TiCuPt (space group P63/mmc) | PET-OMAD-S (machine-learned potential) | E_form: -0.56 eV/atom
RhScTi (space group P4/nmm) | BEEF-vdW | E_form: -0.58 eV/atom
AsBrCl5Cs2Na (space group I4mm) | DFT (PBEsol) | E_form: -1.52 eV/atom
SiSnSrZn2 (space group I4mm) | WC (remark: doubtful: it includes the strain energy of another functional's geometry) | E_form: -0.32 eV/atom
I6Pb2Sn (space group R-3m) | rVV10 | E_form: -0.96 eV/atom
HgPb2SSe2 (space group P3m1) | r2SCAN meta-GGA | E_form: -0.38 eV/atom
TaW5 (space group P-3m1) | DFT-LDA | E_form: -0.07 eV/atom
Li2AgAuZrS4 (space group I222) | PET-OMAD-S+D3(BJ) (machine-learned potential) | E_form: -0.97 eV/atom
AgCaCuSi2 (space group I-4m2) | HSE06 hybrid DFT | E_form: -0.29 eV/atom
CuHfZr4 (space group P4/mmm) | LAK (remark: doubtful: it includes the strain energy of another functional's geometry) | E_form: 0.02 eV/atom
F6PtTl (space group C2/m) | r2SCAN meta-GGA (remark: doubtful: it includes the strain energy of another functional's geometry) | E_form: -1.68 eV/atom
Ag5PdSn2 (space group I4/mmm) | PET-OMAD-S (machine-learned potential) | E_form: -0.10 eV/atom
LiAlS2 (lithium aluminum disulfide) (space group I-42d) | r2SCAN+D3(BJ) (remark: doubtful: it includes the strain energy of another functional's geometry) | E_form: -1.54 eV/atom
Cd3HfMg3O8 (space group C2/m) | r2SCAN+D3(BJ) (remark: doubtful: it includes the strain energy of another functional's geometry) | E_form: -2.32 eV/atom
As2CuNi (space group P-3m1) | HSE06 hybrid DFT | E_form: -0.19 eV/atom
In2GaAs2Sb (space group P-3m1) | r2SCAN meta-GGA | E_form: -0.06 eV/atom
AsLuOZn (space group R-3m) | r2SCAN meta-GGA | E_form: -1.96 eV/atom
Ag6N2O6SSe (space group R3) | r2SCAN+D3(BJ) | E_form: -0.28 eV/atom
CuMgPtSc (space group P4mm) | HSE06 hybrid DFT (remark: doubtful: it includes the strain energy of another functional's geometry) | E_form: -0.70 eV/atom
AlIn4N2P3 (space group R3m) | HSE06 hybrid DFT | E_form: -0.15 eV/atom
HfN3Sc2 (space group I4/mmm) | RPA@r2SCAN | E_form: -2.04 eV/atom
BrCaCl5Li2Mg (space group P1) | r2SCAN meta-GGA | E_form: -2.23 eV/atom
Ga3HfO3Zr5 (space group Cm) | DFT (PBEsol) | E_form: -1.50 eV/atom
Sc6TaSbO2 (space group Fm-3m) | r2SCAN+rVV10 | E_form: -1.46 eV/atom